Crystal & Symmetry & Theory & Mean atomic volume [Å³/atom] \\
\hline
TiCu₃ & Pmmn & r2SCAN & 12.6 \\
MgInBi & F4̄3m & SG4 & 28.5 \\